Simulation summary

Crystal	Space group	Case	Functional	Remark	Result
GaGeInTe₃	P3m1, trigonal	-	WC	-	near-Fermi-level density of states (DOS, window half-width ≈ 0.2 eV) 0.423 states/eV per atom
CaFeSn₃	I4mm, tetragonal	-	GGA-PBEsol	-	near-Fermi-level density of states (DOS, window half-width ≈ 0.4 eV) 0.673 states/eV per atom; degree of spin polarisation around EF -30.31 %; largest local spin magnetic moment μ_spin 1.190 μ_B
Na₂P₂Th	P3̄m1, trigonal	-	GGA-PBEsol	-	elastic modulus C33 60.77 GPa; elastic modulus C44 30.25 GPa; νH 0.240; longitudinal sound velocity vl (polycrystalline) 4.409 km s⁻¹; aggregate shear-wave velocity VS 2.580 km s⁻¹; elastic Debye temperature θD 295.1 K
double perovskite CuIrO₆Sr₂	-	(100)-oriented surface, 5.3 Å thin film	GGA-PBEsol	not the ground state	γ_surf 0.90 J/m²
Cl₃N₃Ti	P1̄, triclinic	oxygen-for-chlorine substitution (O(Cl)) (site 3 of 3), O doping level: 8.33%	HSE06+D3	-	computed HOMO-LUMO energy gap ΔEHL 2.408 eV; total magnetization of the cell 1 μ_B; largest local spin magnetic moment μ_spin 0.442 μ_B
AsLa₂Pt	Cmcm, orthorhombic	(001)-oriented surface, 8.7 Å thin film	WC	-	near-Fermi-level density of states (DOS, window half-width ≈ 0.2 eV) 0.657 states/eV per atom
CoCu₂Zr	I4/mmm, tetragonal	-	DFT-LDA	doubtful: it includes the strain energy of another functional's geometry	enthalpy of formation -0.21 eV per atom
Mg5Rh4Ga2	P-1	-	PET-OMat-S (machine-learned potential)	-	bulk modulus B0 98 GPa
Pt4Ni2GeSi2	Pm	As substituting for Si (site 2 of 2), 1 in 8	DFT-LDA	-	near-Fermi-level density of states (DOS, window half-width ≈ 0.4 eV) 0.254 states/eV per atom
TiRuFeGe	F-43m	(110) surface, 4.2 Å film	DFT-LDA	-	computed bandgap 0.00 eV
CsTlTe	P3m1	-	HSE	doubtful	electron band mass 1.82 m_0
SiO₂ (silica)	C2/m, monoclinic	hydrogen-for-oxygen substitution (H(O)) (site 4 of 8), 1 of 24 replaced	vdW-DF2	doubtful: it includes the strain energy of another functional's geometry	energy of substitution 6.69 eV
HfS₆Sn₂	C2/m, monoclinic	-	PET-MAD-S 1.6+D3(BJ) (machine-learned potential)	-	enthalpy of formation -1.01 eV per atom
Bi₂BrS₄Sc	C2/m, monoclinic	neutral sulfur-on-bismuth antisite defect (S(Bi)), 48-atom supercell	HSE	-	average nearest-neighbor outward relaxation at the defect site -0.057 Å; maximum host-atom displacement 0.297 Å
LiNbO2	P63/mmc	Ir substituting for Li, 12.5% Ir	GGA-PBEsol	-	total magnetization of the cell 2 μ_B; largest local spin magnetic moment μ_spin 1.346 μ_B
CuPS	Pnma, orthorhombic	(010)-oriented surface, 7.1 Å thin film	GGA-PBEsol	-	electron affinity (EA) 5.20 eV
Ag₂Ba₃Mg	P4/mmm, tetragonal	(110)-oriented surface, 8.6 Å thin film	SevenNet-l3i5 (machine-learned potential)	-	γ_surf 0.24 J/m²
BiHf₆Pt	Pm3̄, cubic	neutral bismuth-site vacancy (V(Bi)), 32-atom supercell	rev-vdW-DF2	-	near-Fermi-level density of states (DOS, window half-width ≈ 0.4 eV) 0.989 states/eV per atom
CdMgS₂	Pmc2₁, orthorhombic	-	HSE	-	computed bandgap 3.25 eV
Pt₅S₅Se₃Te₂	P3m1, trigonal	-	rev-vdW-DF2	-	near-Fermi-level density of states (DOS, window half-width ≈ 0.4 eV) 0.278 states/eV per atom
CdO (cadmium oxide)	Fm3̄m, cubic	nickel-for-cadmium substitution (Ni(Cd)), 1 of 16 replaced	r²SCAN	doubtful: the average over energy may be far from the value at the Fermi level itself, and can even change the other way	near-Fermi-level density of states (DOS, window half-width ≈ 0.4 eV) 0.205 states/eV per atom
AgIn₄Mg₅	P4/mmm, tetragonal	(110)-oriented surface, 4.6 Å thin film	HSEsol	-	computed bandgap 0.00 eV
FeNiVZn₃	I4/mmm, tetragonal	-	DFT-LDA	doubtful: it includes the strain energy of another functional's geometry	enthalpy of formation 0.00 eV per atom
Au₂InSb	R3̄m, rhombohedral	(112̄0)-oriented surface, 4.2 Å thin film	GGA-PBEsol	-	workfunction 4.21 eV
Sn2HgBi2	P-1	(001) surface, 17.2 Å film	HSE12	-	near-Fermi-level density of states (DOS, window half-width ≈ 0.2 eV) 0.366 states/eV per atom
Ta3MoS6Se2	Imm2	neutral Se interstitial, 24-atom cell	SOGGA	-	near-Fermi-level density of states (DOS, window half-width ≈ 0.4 eV) 0.348 states/eV per atom
C₂HfN₂Ti₇	Pmm2, orthorhombic	neutral carbon-site vacancy (V(C)) (site 1 of 2), 36-atom supercell, referenced to the pure elements	PET-OMat-S (machine-learned potential)	-	E_form 2.52 eV
PtTa₄	I4/m, tetragonal	-	r²SCAN	-	length of lattice vector a 7.134 Å; cell length c 3.413 Å
Mo₂C (dimolybdenum carbide)	Pnnm, orthorhombic	(010)-oriented surface, 7.8 Å thin film	GGA-PBEsol	-	γ_surf 3.38 J/m²
C₂IrTa₄	Cmcm, orthorhombic	neutral tantalum-site vacancy (V(Ta)) (4-fold site), 42-atom supercell	r²SCAN	-	near-Fermi-level density of states (DOS, window half-width ≈ 0.4 eV) 0.459 states/eV per atom
AsNiPt₅	Pmmm, orthorhombic	lead-for-arsenic substitution (Pb(As)), 1 of 4 replaced	GGA-PBEsol	-	length of lattice vector a 3.826 Å; unit cell dimension b 3.851 Å; cell length c 7.418 Å; ⟨dNN⟩ (dopant site, 8-fold coordination) 2.702 Å; relative change in volume per atom 2.816 %
PdRh₂Sn	I4/mmm, tetragonal	neutral rhodium-site vacancy (V(Rh)), 32-atom supercell	SCAN	-	near-Fermi-level density of states (DOS, window half-width ≈ 0.4 eV) 1.004 states/eV per atom